First-principles data

Task: estimate the HSE06-D3(BJ)//r²SCAN+rVV10 result for the reaction Ru(tmm)(CO)3 → Ru(tmm)(CO)2* + CO (Ru(tmm)(CO)3 = tricarbonyl(trimethylenemethane)ruthenium) at a full inhibitor layer of aniline (bound by aniline → C6H6N* + H*; 2.7 per nm²) on clean a-Al2O3 surface (in-plane cell area 1.11 nm²) (remark: not checked against measurements; one patch of a glass that a learned potential made).
Answer: reaction energy (from the separated reactants to the adsorbed products) 1.67 eV and reaction energy (from the separated reactants to the separated products) 1.42 eV

Q: What does rev-vdW-DF2//r²SCAN+rVV10 give for the reaction Hf(OtBu)4 → Hf(OtBu)3* + OtBu* (Hf(OtBu)4 = tetrakis(tert-butoxo)hafnium) on clean TiN(100) (in-plane cell area 1.78 nm²) (remark: not checked against measurements)?
A: The reaction energy (from the separated reactants to the adsorbed products) is -2.04 eV.

Task: estimate the HSE06-D3(BJ)//r²SCAN+rVV10 result for the reaction OMe* + HfCl4 → Cl* + HfCl3(OMe) on (101) surface of α-cristobalite SiO2 at a coverage of 4.9 OCH3 nm⁻² (in-plane cell area 1.63 nm²) (remark: not checked against measurements).
Answer: reaction energy (from the separated reactants to the adsorbed products) 0.06 eV, reaction energy (from the separated reactants to the separated products) 0.32 eV and desorption energy of the gaseous product 0.26 eV

Task: estimate the r²SCAN+rVV10 result for the reaction Rh(acac)3 → Rh(acac)2* + acac* (Rh(acac)3 = tris(acetylacetonato)rhodium) on bare Ru(0001) (1.57 nm² cell) (remark: not checked against measurements).
Answer: reaction energy (from the separated reactants to the adsorbed products) -4.51 eV

Q: What does optB88-vdW//r²SCAN+rVV10 give for the reaction [C4H9S]* + ZrCp(NMe2)3 → NMe2* + [C4H9S]Zr(C5H5)(NMe2)2 (ZrCp(NMe2)3 = (cyclopentadienyl)tris(dimethylamido)zirconium) at a full inhibitor layer of butanethiol (bound by BuSH + OH* → C4H9S* + H2O; 3.3 per nm²), less one molecule per cell, on a-HfO2 with a surface OH coverage of 6.7 per nm² (in-plane cell area 1.19 nm²) (remark: not checked against measurements; one patch of a glass that a learned potential made)?
A: The reaction energy (from the separated reactants to the separated products) is 1.28 eV.

Q: What does optB88-vdW//r²SCAN+rVV10 give for the reaction Ru(dmbd)(CO)3 → Ru(dmbd)(CO)2* + CO (Ru(dmbd)(CO)3 = tricarbonyl(2,3-dimethylbutadiene)ruthenium) on Si(110) surface with each topmost Si atom capped by one hydrogen atom (in-plane cell area 1.25 nm²) (remark: not checked against measurements)?
A: The reaction energy (from the separated reactants to the adsorbed products) is 0.55 eV, the reaction energy (from the separated reactants to the separated products) is 0.75 eV and the desorption energy of the gaseous product is 0.20 eV.

Q: What does rev-vdW-DF2//r²SCAN+rVV10 give for the reaction [C4H9S]* + SiH2I2 → I* + [C4H9S]SiH2I* at a full inhibitor layer of butanethiol (bound by BuSH → C4H9S* + ½ H2; 6.1 per nm²), less one molecule per cell, on bare W(110) surface (in-plane cell area 1.48 nm²) (remark: not checked against measurements; a product has no bond to the surface, and might desorb; other bonds change too; the reference layer relaxed to a lower form)?
A: The reaction energy (from the separated reactants to the adsorbed products) is -2.50 eV and the reaction energy (from the separated reactants to the separated products) is 0.55 eV.

Q: What does r²SCAN+rVV10 give for the reaction O-H* + Ta(NMe2)5 → O-Ta(NMe2)4* + HNMe2 (Ta(NMe2)5 = pentakis(dimethylamido)tantalum) on disordered RuO2 on Ru(0001) with an OH density of 3.8 nm⁻² (ruthenium native-oxide model) (in-plane cell area 1.57 nm²) (remark: not checked against measurements; one patch of a glass that a learned potential made)?
A: The reaction energy (from the separated reactants to the adsorbed products) is -2.83 eV and the reaction energy (from the separated reactants to the separated products, with the surface annealed) is -2.76 eV.

Q: What does RPBE//r²SCAN+rVV10 give for the reaction Ru(tmm)(CO)3 → C7H5O3Ru* + H* (by C-H scission, on the surface's metal atoms; Ru(tmm)(CO)3 = tricarbonyl(trimethylenemethane)ruthenium) on Cu(100), with half a layer of Cl in fourfold hollows (c(2×2)) (1.01 nm² cell) (remark: not checked against measurements)?
A: The reaction energy (from the separated reactants to the adsorbed products) is 2.77 eV.

Q: What does r²SCAN+rVV10 give for the reaction O-[C6H11]* + MoO2Cl2 → O-MoOCl2(O[C6H11])* at a full inhibitor layer of 3-hexyne (bound by hexyne + H* → C6H11*; 2.8 per nm²), less one molecule per cell, on wz-CoO(0001) with 5.7 bridging OH nm⁻², as a model of the native oxide on cobalt (in-plane cell area 1.40 nm²) (remark: not checked against measurements; other bonds change too)?
A: The reaction energy (from the separated reactants to the adsorbed products) is -1.86 eV.

Task: estimate the rev-vdW-DF2//r²SCAN+rVV10 result for the reaction [C6H5N]H* + Si(NCO)4 → [C6H5N]Si(NCO)3* + HNCO at a full inhibitor layer of aniline (bound by aniline → C6H6N* + ½ H2; 2.6 per nm²) on bare Mo(110) (1.54 nm² cell) (remark: not checked against measurements).
Answer: reaction energy (from the separated reactants to the adsorbed products) 0.53 eV and reaction energy (from the separated reactants to the separated products) 0.21 eV

Q: What does rev-vdW-DF2//r²SCAN+rVV10 give for the reaction O-H* + Hf(OtBu)4 → O-Hf(OtBu)3* + tBuOH (Hf(OtBu)4 = tetrakis(tert-butoxo)hafnium) on fully OH-covered 4H-SiC(0001) with one OH on each top Si site (in-plane cell area 1.80 nm²) (remark: not checked against measurements; on the hexagonally stacked one of this polytype's two terraces; the gaseous product is hardly bound there)?
A: The reaction energy (from the separated reactants to the adsorbed products) is -0.94 eV.

Task: estimate the rev-vdW-DF2//r²SCAN+rVV10 result for the reaction O-H* + Mo(PhEt)2 → O-Mo(PhEt)(PhEt·H)* (Mo(PhEt)2 = bis(ethylbenzene)molybdenum) on a-MoO3 with 4.1 OH/nm² (Mo native oxide model) (in-plane cell area 1.46 nm²) (remark: not checked against measurements; one patch of a glass that a learned potential made; other bonds change too).
Answer: reaction energy (from the separated reactants to the adsorbed products) -1.17 eV

Q: What does optB88-vdW//r²SCAN+rVV10 give for the reaction Ru(C5H5)Et(CO)* + H2 → RuHEt(CO)* + CpH on AlN(0001), with NH2 on three in four of the top Al atoms and NH3 on the rest, carrying the product of RuCpEt(CO)2 → Ru(C5H5)Et(CO)* + CO (in-plane cell area 1.00 nm²) (remark: not checked against measurements; other bonds change too; the polar slab has an unscreened field; the precursor's own reaction is doubtful)?
A: The reaction energy (from the separated reactants to the adsorbed products) is 0.34 eV and the desorption energy of the gaseous product is 0.96 eV.

Task: estimate the r²SCAN+rVV10 result for the reaction Ru(C5H5)* + H2 → RuH(C5H5)* + H* (with that H on an atom that held the fragment) on amorphous TiO2 with 4.1 OH per nm², carrying the product of O-H* + RuCp2 → O-Ru(C5H5)* + CpH (1.46 nm² cell) (remark: not checked against measurements; one patch of a glass that a learned potential made; the path runs on past a lower product).
Answer: reaction energy (from the separated reactants to the adsorbed products) 0.19 eV

Task: estimate the rev-vdW-DF2//r²SCAN+rVV10 result for the reaction CoCp(CO)2 → Co(CO)2* + C5H5* (CoCp(CO)2 = dicarbonyl(cyclopentadienyl)cobalt) at a full inhibitor layer of (dimethylamino)trimethylsilane (bound by SiMe3(NMe2) → SiC5H14N* + ½ H2; 2.0 per nm²) on bare Co(0001) surface (in-plane cell area 1.47 nm²) (remark: not checked against measurements; other bonds change too; the inhibitors move aside, over an unknown barrier).
Answer: reaction energy (from the separated reactants to the adsorbed products) -0.87 eV

Q: What does r²SCAN+rVV10 give for the reaction Mo(PhEt)2 → Mo(PhEt)* + PhEt (Mo(PhEt)2 = bis(ethylbenzene)molybdenum) on F/NH-terminated amorphous Si3N4 (4.3 F nm⁻², 4.3 NH nm⁻²) (in-plane cell area 1.16 nm²) (remark: not checked against measurements; a structure isn't fully relaxed; its edge-sharing tetrahedra may be unusually reactive; one patch of a glass that a learned potential made; the slab has a lower form)?
A: The reaction energy (from the separated reactants to the separated products) is 1.13 eV.